* (001) slab of HfO$_2$ in the polar orthorhombic Pca2_1 phase between the LaO faces of shorted LaNiO$_3$(001) electrodes, 8 cation planes thick, cubic perovskite LaNiO3 strained to fit the film, abrupt single-domain model, polarization counted from cubic fluorite: PBEsol with a finer k-mesh on r²SCAN+rVV10 geometries (remark: the same calculation in r2SCAN+rVV10 missed its lab check; the electrode is strained by up to 6.6%; an electrode reconstructed; includes any change in the interface's bonding) electron barrier change ΔΦ$_n$ upon polarization switching (away from the electrode minus toward it) 0.27 eV